Simulation summary

Formula; System; Functional; Remark; Bader effective charge of carbon in the ground state [e]; q_Bader(C) with the core hole (hole charge included) [e]; Screening electrons gained by the adsorbate with the core hole (Bader count, which overstates charge transfer)
adsorbate-free Mo(110); C atom (bonded to 2 H, C and Zn) of intact adsorbed ZnEt2, coverage 0.89 per nm²; r2SCAN on r2SCAN+rVV10 geometries; at best metastable, as a reacted form is lower; -0.28; -1.16; 0.61